* wurtzite ZnO [P63mc], vacancy of O next to interstitial H, net spin 1 μB at charge +2 and 0 μB at charge +1, in a metastable form at charge +1: r²SCAN (remark: one charge is never the lowest (negative U); the pair isn't bound at some charges; one charge would lose its carrier to a band) mass-weighted displacement ΔQ between charge states +2 and +1 5.94 amu^½ Å, largest atom displacement on changing charge state, +2/+1 0.39 Å
* zinc-blende InP [F-43m], vacancy of In, net spin 1 μB at charge 0 and 2 μB at charge -1, in a metastable form at charge 0: HISS (remark: the same atoms are lower as another defect; may be a broken-symmetry spin state; the spin is unsure) mass-weighted displacement ΔQ between charge states 0 and -1 4.98 amu^½ Å, largest atom displacement on changing charge state, 0/-1 0.48 Å
* monoclinic hafnium dioxide, point defect Te_{O}, O site in a shell of 4 Hf, mean radius 2.20 Å, charge states +6 and +5 with net moments of 0 μB and 1 μB respectively: r²SCAN (remark: it has rearranged away from the named sites; one charge is never the lowest (negative U); an unsure charge correction) mass-weighted displacement ΔQ between charge states +6 and +5 6.87 amu^½ Å, largest atom displacement on changing charge state, +6/+5 0.95 Å
* α-quartz silicon dioxide, point defect Ga_{Si}, spin magnetic moments of 2 and 1 μB in charge states +1 and 0, respectively, metastable in charge state 0: HSE06 mass-weighted displacement ΔQ between charge states +1 and 0 2.31 amu^½ Å, largest atom displacement on changing charge state, +1/0 0.17 Å
* C vacancy near the interface of SiO2 on 4H-SiC(1-100), 4H-SiC side of interface 1, depth 5.6 Å, site with 4 Si neighbors: HSE06 (remark: one site in one model; not converged with the cell's size; an unsure charge correction; this method missed its lab check; includes rebonding) mass-weighted displacement ΔQ between charge states 0 and -3 12.6 amu^½ Å
* beta-silicon nitride [P6_3/m], point defect Sb_{N}, at the N site with 3 Si neighbors (average distance 1.74 Å), spin moment 0 μB in the +2 charge state and 1 μB in the +1 charge state, with the +2 charge state in a metastable structure: r²SCAN (remark: it has rearranged away from the named sites; one charge is never the lowest (negative U)) mass-weighted displacement ΔQ between charge states +2 and +1 2.66 amu^½ Å, largest atom displacement on changing charge state, +2/+1 0.19 Å
* wurtzite GaN [P63mc], Sr on Ga's site, net spin 2 μB at charge +1 and 1 μB at charge 0: DD-r2SCAN mass-weighted displacement ΔQ between charge states +1 and 0 2.30 amu^½ Å, largest atom displacement on changing charge state, +1/0 0.15 Å
* near-interfacial V_O in an amorphous HfO2/InGa3Zn2O8 bilayer, both layers amorphous, site in the amorphous HfO2 film, 4.4 Å off interface 1, CN = 3 (Hf): HSE06 (remark: one site in one model; one charge is only metastable; the defect moves or rebonds away from this site; a lower structure may be missing; this method missed its lab check; includes rebonding) mass-weighted displacement ΔQ between charge states +2 and 0 22.1 amu^½ Å